Computed values

r2SCAN predicts that As3ClI2Sr6 [No. 12] has an average nearest-neighbor distance around Cl (CN = 6) of 3.429 angstrom and an average nearest-neighbor distance around I (CN = 6) of 3.497 angstrom.
HSE06 predicts that ordered RbI0.5Cl0.5 [No. 38] has an average nearest-neighbor distance around Cl (CN = 6) of 3.444 angstrom.
r2SCAN gives Ba3Cl2IP3Sr3 [No. 8] an average nearest-neighbor distance around Cl (CN = 6) of 3.414 angstrom and an average nearest-neighbor distance around I (CN = 6) of 3.495 angstrom.
HSE06 predicts that Br2Cl2KNa2Tl [No. 10] has an average nearest-neighbor distance around Cl (CN = 6) of 3.112 angstrom and an average nearest-neighbor distance around Br (CN = 6) of 3.113 angstrom.
r2SCAN gives Cl4Cs2InK [No. 10] an average nearest-neighbor distance around Cl (CN = 6) of 3.338 angstrom.
HSE06 predicts that CsRb4I2Cl3 [Immm] has an average nearest-neighbor distance around Cl (CN = 6) of 3.479 angstrom.